Simulation summary

amorphous InGaZnO4 of low density (5.53 g/cm³), O atom (bonded to 3 In and 1 Zn at 1.95 to 2.30 Å), defect-free, quenched sample 1; LAK on r2SCAN geometries (remark: such values missed their lab check; a learned potential made the glass); quadrupole coupling C_Q of ¹⁷O: 2.95 MHz